Calculated properties

[r2SCAN] interstitial H near the interface of Al2O3 on In-terminated InP(001), 6.1 Å into the InP from interface 2, the lower cation-terminated (001) face of InP against Al2O3, bonded to 1 P at charge +1, bonded to 1 In at charge -1 (remark: one site in one model; one charge is only metastable; its depth differs with its charge; the same calculation in HSE06 missed its lab check): transition level above valence band of InP (+1/-1) = 1.01 eV